Simulation summary

Q: What does HSE06+D3(BJ) give for CSe2 in C2/c?
A: The theoretical energy band gap is 2.5 eV.